compound & space group & functional & remark & result & experiment \\
\hline
Nb3Tc on amorphous HfO2 & - & r2SCAN with HSE06 band edges & a learned potential made the glass; doubtful & p-type Schottky barrier 4.08 eV & - \\
CuGaTi$_2$ & No. 225 & r2SCAN meta-GGA & - & atomic volume 15 Å³ per atom & - \\
monoclinic Pt$_3$Si(10$\bar{1}$) deposited on rhombohedral RbLaO$_2$(10$\bar{1}$4) & - & r2SCAN+rVV10 & - & shortest film–substrate distance 1.65 Å; dipole-induced potential shift at the interface 3.25 eV & - \\
Cmcm CaTi2O4(001) on Fm-3m Cu(111) & - & r2SCAN+rVV10 & - & work of separation (WoS) 1.80 J/m²; shortest film–substrate distance 2.82 Å; work function difference (CaTi$_2$O$_4$ minus Cu) -2.09 eV & - \\
GeLiSe$_2$ & No. 2 & r2SCAN meta-GGA & - & density 4.14 g/cc; formation energy ΔE$_{cp}$ relative to the most competing phases -3 meV atom⁻¹; E$_{coh}$ 3.37 eV per atom & GeLiSe2 (triclinic): density = 4.255 g/cm³ (calculated from lattice parameters, X-ray) \\
monoclinic Al$_2$O$_3$(100) deposited on rhombohedral LaCuO$_2$(01$\bar{1}$2) & - & r2SCAN+rVV10 & - & work of separation (WoS) 0.929 J/m²; shortest film–substrate distance 1.89 Å; dipole-induced potential shift at the interface 1.05 eV & - \\
film of fcc Al(100) on orthorhombic PbBi$_2$S$_4$(001) & - & r2SCAN+rVV10 with HSE06 band edges & this method failed a lab check: a barrier's change between two metals on one substrate & n-type Schottky barrier -0.297 eV; p-type Schottky barrier 1.58 eV & - \\
hexagonal YGa$_2$(10$\bar{1}$1) deposited on chalcopyrite MgGeAs$_2$(110) & - & r2SCAN+rVV10 & this method failed a lab check: work of separation & work of separation (WoS) 1.47 J/m² & - \\